Simulation summary

1. amorphous In-Zn oxide (In:Zn = 2:1), In atom (bonded to 6 O; 3.74 Å from the defect) at an O vacancy (charge +2; the missing O was bonded to 3 In and 1 Zn; nearest metals Zn at 2.0 Å, In at 2.4 Å, In at 2.5 Å, In at 2.6 Å and In at 3.3 Å): HSE06 on r2SCAN geometries (remark: such values missed their lab check, which had only other elements; a learned potential made the glass) quadrupole coupling C_Q of ¹¹⁵In -116 MHz
2. amorphous In-Zn mixed oxide with a molar In-to-Zn ratio of 5:1, In atom (bonded to 5 O at 2.11 to 2.28 Å), melt-quench model no. 4, without defects: r2SCAN with semicore states (remark: such values missed their lab check, which had only other elements; a learned potential made the glass) quadrupole coupling C_Q of ¹¹⁵In 348 MHz